Calculated properties

formula & symmetry & system & functional & remark & result \\
\hline
isolated Zn atom on a suspended pristine GaSe monolayer & - & - & r2SCAN+rVV10 & not checked against measurements & out-of-plane migration barrier through the layer from the landing site 2.06 eV \\
diamond cubic silicon & Fd$\bar{3}$m, no. 227 & Ga–Ga defect pair (Ga$_{\mathrm{Si}}$–Ga$_{\mathrm{Si}}$), charge -1, spin 1/2, about D3d symmetry, nucleus: Si with 4 Si at 2.35 to 2.36 Å, 5.87 Å from the atom with the most spin, mean of 6 alike & DFT-HSE06 & - & spin density integrated over the atom's Voronoi cell 0.012 electrons; PAW-sphere s spin population of the atom 0.001 electrons; p contribution to the site's PAW-sphere spin magnetisation 0.005 electrons \\
IGZO & P2/m, no. 10 & vacancy–vacancy defect pair (Vac$_{\mathrm{O}}$–Vac$_{\mathrm{O}}$), Ga and Zn ordered in rows, charge 0, on the O site with 2 Ga at 1.88 to 2.15 Å and 2 Zn at 1.97 Å, atom: Ga with 3 O at 1.90 to 1.95 Å, 1.6 Å from the defect & HSE06 ΔSCF on r2SCAN geometries & such values missed their lab check, which had only other elements & Ga 2p core-level shift relative to the perfect crystal -0.36 eV \\
decomposition of surface-bound CH$_{2}$ to surface-bound CH and hydrogen adatom on Rh(111) & - & - & optB88-vdW//rev-vdW-DF2 & the same calculation in rev-vdW-DF2 missed its lab check & E$_{a}$ from the adsorbed reactant 0.08 eV \\
NH$_{2}$NH adsorbed on the Mo(321) surface & - & - & r2SCAN+rVV10//rev-vdW-DF2 & the same calculation in rev-vdW-DF2 missed its lab check & E$_{f}$ (vs. NH$_{3}$(g), H$_{2}$(g)) -0.35 eV \\
the gas-phase reaction B(OMe)3 + H2O → B(OH)(OMe)2 + MeOH & - & - & PBE0-D3(BJ) & not checked against measurements & enthalpy of reaction at 298 K 3.9 kJ/mol; reaction entropy at a temperature of 298 K and a pressure of 1 bar 22 J/(mol K) \\
initially unpassivated ruthenium (0001) surface with oxygen adsorbed to an areal density of 7.9 atoms/nm² & - & reaction O(g) → O(surface), 0.76 nm^2 surface supercell & RPBE//r2SCAN+rVV10 & r2SCAN+rVV10 missed its lab check & average reaction energy from zero to this coverage -5.18 eV \\
180° DW on (11$\bar{2}$0) in wurtzite-type BeO & - & armchair IDB, +2% biaxial strain in the c-plane & r2SCAN+rVV10 & not checked against measurements; small changes of the gap are unreliable & calculated band gap (of a single domain, on the supercell's k-mesh) 8.10 eV; calculated band gap (with the walls, on the supercell's k-mesh) 7.99 eV; valence band edge relative to the single-domain value 0.07 eV; CBM shift with respect to the single domain -0.03 eV \\
gas-phase reaction Hf(OMe)4(NHMe2) → Hf(OMe)4 + HNMe2 & - & - & PBE0-D3(BJ) & - & Hf-N bond length to the leaving ligand in the reactant 2.428 Å; total Wiberg-Mayer bond order to the leaving ligand 0.28; relaxed bond stiffness (inverse compliance) of the bond being cleaved 82 N/m; Bader charge of the leaving ligand in the reactant 0.07 e; electronic dissociation energy with fragments kept at their geometries in the reactant 121 kJ/mol \\
low-cristobalite SiO$_{2}$(101) carrying 4.9 single silanol (≡Si–OH) sites per nm² & - & etch step (*O)3Si(NH2) + HCl(g) → (*O)2SiCl(NH2) + *OH (HCl breaking the Si-O back bond), supercell cross-section 1.63 nm² & HSE06-D3(BJ)//r2SCAN+rVV10 & - & calculated gap between the highest occupied and lowest unoccupied levels of the thin slab before reaction, including surface states 6.97 eV; highest occupied level of the slab relative to the vacuum level before reaction -8.25 eV; vacuum-aligned LUMO level of the starting slab -1.28 eV; calculated electronic band gap of the thin slab in the transition structure, with surface states included 6.48 eV; calculated post-reaction thin-slab bandgap (products adsorbed, surface states included) 6.77 eV \\
a free-standing (101) film of 6 cation layers cut from tetragonal (P42/nmc) HfO2 & - & indexed on a 3.6 × 3.6 × 5.2 Å cell, bare, doped with 1 Zr for Hf per 45 Å² cell, dopants in the second cation layer & one-shot HSE06 on r2SCAN+rVV10 orbitals and geometries & not checked against measurements; the doped film is only metastable & solution energy (taking up monoclinic ZrO2 and giving off monoclinic HfO2) -0.046 eV per Zr \\
PtCl2(CO)2···CH3OH precursor complex on the gas-phase oxidative-addition pathway to PtH(CH3O)Cl2(CO)2 & - & singlet state & ωB97M-V//ωB97X-D3(BJ) & not checked against measurements & relative enthalpy at 298 K (vs. separated reactants) -26.2 kJ/mol \\
clean monoclinic ZrO$_{2}$($\bar{1}$11) surface & - & Cl atom (in Cl4Si2; bonded to Si; Cl-Si 2.05 Å) of reacted Si2Cl6 (split into Cl4Si2 (on O and Zr) and 2 × Cl (on Zr)), coverage 0.75 × 10¹⁴ cm⁻² & r2SCAN on r2SCAN+rVV10 geometries & other products may be lower & Bader atomic charge q(Cl) in the electronic ground state -0.74 e; Bader charge on Cl in the core-hole state, including the charge of the hole 0.01 e; number of electrons gained by the adsorbate on core-hole formation from Bader analysis, which overestimates the charge transfer 0.16 \\
(111) face of germanium capped with hydrogen atoms & - & reaction GeH2(g) + H* → GeH3* (insertion in a surface bond) at a surface Ge atom, periodic surface cell, 1.25 nm² & rev-vdW-DF2//r2SCAN+rVV10 & not checked against measurements; a barrierless path may exist & forward reaction barrier from the adsorbed state 0.04 eV; E$_{TS}$ − E(separated reactants) -0.71 eV; activation energy of the reverse reaction 1.42 eV \\
Si–O bond-breaking reaction of the SiO$_{2}$ model cluster Si(OH)$_{3}$-OSiH$_{3}$ with HF and HCl in water & - & microsolvated by 3 additional H2O, c(preassociated etchant) = 1 mol/L, associative path & r2SCAN-D4/SMD//B3LYP-D4 & this method missed its lab check; the change with temperature is unreliable & log₁₀(k$_{TST}$/s⁻¹) per bond (80 °C, [preassociated etchant] = 1 M) 3.2 \\
gas-phase dissociative electron attachment e⁻ + In(CH2tBu)Cl2 → In(CH2tBu)Cl⁻ + Cl & - & - & B2GP-PLYP-D3(BJ)//ωB97X-D3(BJ) & not checked against measurements & 0 K thermochemical limit for the reaction 1.81 eV \\
gas-phase reaction Ir(hfac)(CO)2 → Ir(CO)2 + hfac & - & hfac: hexafluoroacetylacetonate & r2SCAN+rVV10//PBE0-D3(BJ) & not checked against measurements; spin-orbit coupling is treated only roughly & enthalpy of reaction at 298 K 467.3 kJ/mol \\
Mo_Si defect 3.5 Å beneath the Ni-terminated (100) surface of δ-Ni$_{2}$Si & - & lattice constants ordered b < a < c & rev-vdW-DF2 & this method missed its lab check on pure metals; the clean slab may be magnetic; metastable, as a structure with a displaced host atom lies lower & Mo-for-Si substitution energy vs. solid molybdenum and silicon 2.66 eV \\
Si dangling bond (backed by three O) with added Cl near the interface of SiO2 on Si0.75Ge0.25(110) strained to Si & - & a-SiO$_{2}$ side of interface 2, d = 4.3 Å & HISS & one site in one model; the site was built around H, so may be tight; a lower structure may be missing; not checked against measurements & chlorine binding energy (positive when bound, relative to the free atom) for a charge-conserving reaction at q = 0 4.77 eV; binding energy relative to an isolated Cl atom (positive if bound) with the Fermi level at the valence band maximum of Si$_{0.75}$Ge$_{0.25}$ 3.98 eV; chlorine binding energy referenced to the isolated atom (Fermi energy at the center of the Si$_{0.75}$Ge$_{0.25}$ bandgap, positive if favorable) 4.56 eV; binding energy relative to an isolated Cl atom with the Fermi level at the conduction band minimum of Si$_{0.75}$Ge$_{0.25}$ (positive = bound) 4.77 eV \\
clean NiAl(110) slab & - & F atom (bonded to C; one of 6 alike) of intact adsorbed hexafluoroacetylacetone (enol), coverage 1.08 × 10¹⁴ cm⁻² & r2SCAN on r2SCAN+rVV10 geometries & - & Bader atomic charge q(F) in the electronic ground state -0.68 e; Bader charge on F in the core-hole state, including the charge of the hole 0.04 e; number of electrons gained by the adsorbate on core-hole formation from Bader analysis, which overestimates the charge transfer 0.47; initial-state F 1s CLS range over like atoms (max − min) 0.47 eV \\
γ-indium monoselenide & R3m, no. 160 & Mg interstitial (Mg$_{\mathrm{i}}$), growth conditions chosen to minimise the dopant's formation energy, Mg chemical potential -1.64 eV referenced to the element & r2SCAN+rVV10 with HSE06 band edges + a hydrogenic model with r2SCAN's band mass & a lower state may be missing; not converged with the cell's size; not checked against measurements & charge-state 0 formation energy (E$_{F}$ at the VB maximum) 2.02 eV \\
β-silicon nitride & - & As at the N position (As$_{\mathrm{N}}$), charge +2, on the N site with 3 Si at 1.73 Å, atom: As with 1 N at 2.05 Å and 3 Si at 2.24 Å, part of the defect & PBEsol ΔSCF on r2SCAN geometries & such values missed their lab check & As 3d core-level binding energy shift relative to substitutional As on the Si site in charge state +1 -1.95 eV \\
ferroelectric orthorhombic hafnium oxide & - & Al at the Hf position (Al$_{\mathrm{Hf}}$), charge 0, spin 1/2, about C1 symmetry, nucleus: Hf with 7 O at 2.01 to 2.44 Å, 2.44 Å from the atom with the most spin & DFT-HSE06 & a lower, rearranged state exists; the electron may be partly the host's own; the isotropic part lacks core polarization & isotropic hyperfine coupling constant of ¹⁷⁷Hf -10.1 MHz; ¹⁷⁷Hf anisotropic hyperfine parameter b (A∥ = a + 2b) -0.28 MHz \\
gas-phase dissociative ionization e⁻ + Mo(NtBu)F → Mo(NtBu)⁺ + F + 2 e⁻ & - & - & B2GP-PLYP-D3(BJ)//ωB97X-D3(BJ) & not checked against measurements; spin-contaminated & 0 K thermochemical limit for the reaction 12.24 eV \\
gas-phase reaction B(allyl)Cl2 → BCl2 + allyl & - & - & a collision-limit estimate on PBE0-D3(BJ) & not checked against measurements & log10 of an upper bound on the high-pressure rate constant in s⁻¹ at 200 °C -20.6; log10 of an upper bound on the high-pressure rate constant in s⁻¹ at 300 °C -13.8; log10 of an upper bound on the high-pressure rate constant in s⁻¹ at 400 °C -8.9 \\
bare w-ZnO(10$\bar{1}$0) & - & N atom (in C4H12HfN2; bonded to 2 C and Hf, and to Zn of the surface; one of 2 alike) of the adsorbed product of the step Hf(NMe2)3* → Hf(NMe2)2* + NMe2* (earlier: Hf(NMe2)4 dissociates at its bond to NMe2), coverage 0.75 × 10¹⁴ cm⁻² & r2SCAN ΔSCF on r2SCAN+rVV10 geometries & its lab check passed, but had no case like this; the product may have lower forms & N 1s core-level binding energy (CLBE, from the surface's pre-adsorption vacuum level, aligned to one measured peak) 403.36 eV \\
pair of neutral Li and Ni atoms in vacuum & - & lowest-energy state found, ratio of the interatomic potential to the unscreened nuclear repulsion & scalar-relativistic r2SCAN & not checked against measurements & screening function of the repulsive pair potential at 1.3 Å 0.00302; screening function of the repulsive pair potential at 1.4 Å 0.00184; screening function of the repulsive pair potential at 1.5 Å 0.000634; screening function of the repulsive pair potential at 1.6 Å -0.000348; screening function of the repulsive pair potential at 1.8 Å -0.00180 \\
gas-phase reaction HfCpCl3 + Si(OH)(CH3)(OSiH3)2 → Hf(OSi(CH3)(OSiH3)2)Cl3 + CpH & - & second reactant: a molecular model of a silanol beside a methyl; surface modeled: a low-k organosilicate & ωB97M-V//ωB97X-D3(BJ) & another of the model's groups binds in the highest saddle, which may lie too low & Eckart tunneling correction factor for the highest transition state at 100 °C 3.2; Eckart tunneling correction factor for the highest transition state at 200 °C 2; Eckart tunneling correction factor for the highest transition state at 300 °C 1.6; Eckart tunneling correction factor for the highest transition state at 400 °C 1.4 \\
Si2CN4 & Aea2 & Sb on Si's site & DD-RSH-CAM & this method missed its lab check & ε(+/−) − E$_{v}$ 3.23 eV; E$_{c}$ − ε(+/−) 4.24 eV \\
copper dialuminide & I4/mcm, no. 140 & Ti_Al-F_i pair, θ phase structure, 96-site supercell, 1.90 Å apart, sharing no host neighbours, F beside 1 Al & PBEsol on rescaled r2SCAN geometries & not checked against measurements; the interaction reaches far, so further shells and periodic images may matter & pair binding energy (positive when binding is favorable) -0.330 eV \\
NiSi2 & - & B step (close-packed, with a triangular microfacet) on the (111) surface, fluorite structure, unreconstructed, terrace ending in a whole Si-Ni-Si layer, one layer high, from the vicinal (331) surface with terraces 7.7 Å wide, third lowest-energy edge termination in PBEsol at midway chemical potentials, whose least coordinated atom is Si with 4 neighbours, with 1 more Si atom per period than the crystal and its terraces would have & DFT-PBEsol & - & E$_{step}$(unrelaxed) − E$_{step}$(relaxed) per step period 260 meV; number of missing neighbors within 2.80 Å per step period, in excess of those of the terraces 3.33; repeat distance along the step 3.81 Å; step height 3.11 Å \\
aqueous-phase Si–N bond cleavage by H2O in the silicon nitride model cluster Si(OH)$_{3}$-NHSiH$_{3}$ & - & +3 explicit H2O, pure H2O, associative, not the lowest path found & DLPNO-CCSD(T)/CBS//B3LYP-D4 plus ωB97M-V/SMD solvation & this method missed its lab check; ωB97M-V's Si-N barriers are far below those from measured etch rates & Gibbs energy of activation at 25 °C taken as the largest increase from the reactants or any preceding minimum 102.4 kJ/mol \\